Simulation summary

* Pt5Zn2Al [Pbam], (100) surface, 8.1 Å film: HSE06 WF 4.82 eV
* tetragonal Hf5 Te4 [No. 87], Na_Hf (12-fold site), 1 of 15 replaced: HSE06 substitutional energy 1.62 eV
* cubic Fe4 Ta1 V1 [No. 216], neutral v_Ta, 24-atom supercell, elemental reference states: PBEsol (remark: doubtful) energy of formation 3.75 eV
* Ga3Al3P4As2 [Cm], neutral Ga vacancy (site 3 of 3), 36-atom cell, from the pure elements: SevenNet-0 (machine-learned potential) energy of formation 2.46 eV
* Al2 Ga1 Hf3 Ni1 Pd2, (010) thin film, thickness ≈ 12 Å, indexed as {10-10} in the underlying hexagonal cell, Pt substituted for the outermost Pd: PBEsol N(E) within ~0.2 eV of EF 0.578 states/eV per atom
* monoclinic Ag1 Au3 Pd2 Pt5 [No. 8]: EAM (force field) S-wave velocity of the polycrystalline material 1.610 km/s, elastic-constant Debye temperature TD 218.2 K
* In2 Pd1, (111) thin film, around 7 Å in thickness: r2SCAN WF 4.20 eV
* tetragonal Au1 Cl1 Fr1 I2 [No. 139]: PET-MAD-S 1.6 (machine-learned potential) ΔHf -1.08 eV/atom
* PdCrO4 [I41md], (110) surface, 8.9 Å film: r2SCAN mean distance to the closest neighbouring atom 1.842 Å, extent of the slab's atomic coordinates along the surface normal 8.530 Å, minimum atomic pair distance r_min 1.681 Å
* tetragonal Bi4 La1 Lu3 O4 S8 [No. 107]: mBEEF (remark: doubtful: it includes the strain energy of another functional's geometry) E_mix (ref. LuOBiS2 and LaOBiS2, both P4/nmm) 4.822 meV/atom
* cubic In1 Nb3 [No. 223], Ta_Nb, 1 of 24 replaced: PET-OMAD-S (machine-learned potential) substitutional energy 0.10 eV
* orthorhombic Mo1 V11 [No. 71], neutral v_V (site 1 of 5), 24-site supercell, μ_Mo at the Mo-rich limit: MACE-MPA-0 (machine-learned potential) energy of formation 2.79 eV
* Pu2O3 [P-3m1]: HSE06 net spin moment 2.00 μB per atom
* monoclinic Al8 Mo3 [No. 12], Sb_Mo (11-fold site), 1 of 9 replaced: PBEsol substitutional energy 2.97 eV
* cubic Al1 Co1 Ru1 Ta1 [No. 216]: PBEsol+DMFT largest screened d-shell local moment in the paramagnetic phase 0.527 μ_B, max. instantaneous d moment 1.470 μ_B
* tetragonal Al1 Ca1 Zn3(100) surface [No. 107], t_film = 6.2 Å: r2SCAN N(E) within ~0.2 eV of EF 0.578 states/eV per atom
* tetragonal Ir5 Mo4 V1(110) surface [No. 123], t_film = 5.8 Å: PET-OMAD-S (machine-learned potential) surface formation energy 3.36 J m⁻²
* tetragonal Ge2 Ni1 Y1 Zn1 [No. 119], La_Y, 1 of 5 replaced: BEEF-vdW (remark: doubtful: it includes the strain energy of another functional's geometry) substitutional energy -0.23 eV
* rhombohedral CsBrF6 (cesium hexafluorobromate(V)) [No. 166], I_Br, 1 of 4 replaced: HSE06 (remark: doubtful: it includes the strain energy of another functional's geometry) substitutional energy -3.83 eV
* cubic Hf1 Ni4 Rh1 [No. 216], Au_Rh, 1 of 4 replaced: PBEsol N(E) within ~0.4 eV of EF 1.199 states/eV per atom
* Zr4Ag [I4/mmm], (001) surface, 10.6 Å film: rev-vdW-DF2 WF 4.26 eV
* monoclinic Co3 Fe2 Pd2 [No. 12]: PBEsol Poisson's ratio (Hill) 0.339, polycrystalline longitudinal sound velocity 5.623 km/s, S-wave velocity of the polycrystalline material 2.778 km/s, elastic-constant Debye temperature TD 405.3 K
* Cr2 Nb1 Se6, 2D sheet: r2SCAN WF 5.58 eV
* monoclinic Co1 Ir3 Ru1(100) surface [No. 12], t_film = 9.7 Å: r2SCAN N(E) within ~0.2 eV of EF 1.068 states/eV per atom, degree of spin polarisation around EF -4.02 %, highest spin magnetic moment among all atomic sites 2.080 μ_B
* monoclinic ordered NbRhAs0.75P0.25 [No. 6]: PBEsol bulk elastic modulus 232 GPa
* rhombohedral CdSnO3 (cadmium metastannate) [No. 161], (11-20) face, t_film = 8.3 Å: HSE06 CBM depth below vacuum 5.23 eV
* trigonal C1 Nb10 Si6 [No. 162], neutral V_Nb (site 2 of 3), 34-atom supercell, elemental reference states: rMS-RPBEl (remark: doubtful: it includes the strain energy of another functional's geometry) energy of formation 1.94 eV
* rutile NiF2 [P42/mnm], In substituting for Ni, 1 in 8: N12 (remark: doubtful: it includes the strain energy of another functional's geometry) substitutional energy -1.41 eV
* monoclinic Cs1 In5 S8 [No. 12], Cl_S (site 3 of 4), 12.5% Cl substitution: r2SCAN calculated widest gap in the density of states around EF 1.557 eV, calculated highest occupied to lowest unoccupied eigenvalue gap 0.000 eV
* PbGaF5 [C2/c]: r2SCAN (remark: doubtful: it relaxed to a cell whose proportions differ from the given one's by over 8%) electron band mass 0.68 m_e
* Ga2SbAs [Cmmm]: r2SCAN average volume per atom 27.2 Å3/atom
* orthorhombic Ge2 Ni6 Si2 Ti1 [No. 38]: LDA (remark: doubtful: it includes the strain energy of another functional's geometry) E_mix (ref. Ni6TiGe4 and Ni6TiSi4, both P-6m2) -12.93 meV/atom